Q: What does PET-MAD-S 1.6 (machine-learned potential) give for a neutral Cu-on-Pt antisite in PtNiCuAl3 (P3m1) (36-atom cell, from the pure elements)?
A: The formation energy is 1.91 eV.

Q: What does r2SCAN give for a neutral Ni-on-Fe antisite in FeCo2PdNi4 (P-4m2) (32-atom cell, from the pure elements)?
A: The formation energy is 0.56 eV.

Task: estimate the PET-OMat-S (machine-learned potential) result for a neutral Ni antisite on the Ti site (Ni_Ti) in Ti2Ni3Cu (P-3m1, trigonal) (36-atom cell, chemical potentials of the pure elements) (remark: doubtful: the cells may differ in a second way, such as a distortion that only some of them made, so their differences needn't come from the stated change).
Answer: formation energy 0.08 eV

Task: estimate the rMS-RPBEl result for a neutral As vacancy (site 4 of 4) in As8Te3 (C2/m) (33-atom cell, Te-rich) (remark: doubtful: it includes the strain energy of another functional's geometry).
Answer: formation energy 1.44 eV

Q: What does PET-MAD-S 1.6 (machine-learned potential) give for a neutral Se-on-Mo antisite (site 3 of 4) in a sheet of TiMo4S8Se2 (30-atom cell, from the pure elements)?
A: The formation energy is 6.01 eV.

Task: estimate the LDA result for a neutral Tl self-interstitial (Tl_i) in TlGe3SbTe5 (Cm, monoclinic) (30-atom cell, chemical potentials of the pure elements) (remark: doubtful: it includes the strain energy of another functional's geometry).
Answer: formation energy 0.28 eV

Q: What does r2SCAN+SOC give for a neutral Sn monovacancy (V_Sn) (5-fold site) in Sr2Rh4Sn3Bi (P-4m2, tetragonal) (30-atom cell, chemical potentials of the pure elements) (remark: doubtful: it includes the strain energy of another functional's geometry)?
A: The formation energy is 3.35 eV.

Q: What does HSE06 give for a neutral Cu antisite on the Au site (Cu_Au) (10-fold site) in Au2Cu2Sn (I4mm, tetragonal) (25-atom cell, chemical potentials of the pure elements) (remark: doubtful: it includes the strain energy of another functional's geometry)?
A: The formation energy is 0.38 eV.